{"compound": "Sc6PAs5", "space_group": "No. 12", "method": "hybrid DFT (HSE06)", "calculated band gap [eV]": 0.00}
{"compound": "Sc2FeZn4Ge2", "space_group": "I4/mmm", "method": "HISS", "calculated band gap [eV]": 0.00}
{"compound": "Sr3AsClBr2", "space_group": "No. 123", "system": "-1% biaxial strain parallel to (001)", "method": "DFT (LDA)", "calculated band gap [eV]": 1.34}
{"compound": "WIrO4", "space_group": "No. 65", "system": "-0.5% biaxial strain parallel to (100)", "method": "DFT (r2SCAN)", "calculated band gap [eV]": 0.00}
{"compound": "Sr5Pt4", "space_group": "No. 12", "system": "in the Ca5Pt4 lattice", "method": "DFT (r2SCAN)", "calculated band gap [eV]": 0.00}
{"compound": "B2 LuZn", "method": "PBEsol+D3(BJ)", "calculated band gap [eV]": 0.00}
{"compound": "Li2Ba2SbBi", "space_group": "No. 187", "system": "+4.5% [0001]/[11-20] shear strain", "method": "DFT (r2SCAN)", "calculated band gap [eV]": 0.99}
{"compound": "V4RhPt", "space_group": "No. 216", "method": "DFT-PBEsol", "calculated band gap [eV]": 0.00}